Computed values

Compound	Space group	System	Method	Remark	Result
TaNi3	P63/mmc	neutral nickel vacancy defect, 24-atom host supercell, Ni-rich regime	mBEEF	doubtful: it includes the strain energy of another functional's geometry	ΔEf 2.0 eV
NiAu2In	P4/mmm	-	DFT-HSE06	-	density of states within about 0.4 eV of the Fermi energy 0.358 states/eV per atom
Ba2N2At	C2/c	-	rev-vdW-DF2	doubtful: it includes the strain energy of another functional's geometry	E_form -1.1 eV/atom
Ta3Nb4C7	R-3m	-	vdW-DF2	-	density of states within about 0.4 eV of the Fermi energy 0.351 states/eV per atom
CsVN2	Fd-3m	tantalum substituting for vanadium, sublattice concentration 1/8	r2SCAN+rVV10	-	substitution energy E_sub -0.4 eV
TiAgF6	P-1	neutral fluorine vacancy defect (site 1 of 3), supercell of 32 atoms	DFT-r2SCAN	doubtful	net μ_spin per cell 3 μ_B; maximum spin magnetic moment on a single atom 0.592 μ_B
NaCdSb	P4/nmm	neutral cadmium vacancy defect, 24-atom cell, μi = μi(pure element)	PBEsol+D3(BJ)	doubtful	ΔEf 0.9 eV
RuCoCu2	P4/mmm	(110) slab, 7.1 Å slab	DFT-r2SCAN	-	density of states within about 0.2 eV of the Fermi energy 0.631 states/eV per atom; spin polarization P close to the Fermi level -50.81 %; maximum spin magnetic moment on a single atom 2.079 μ_B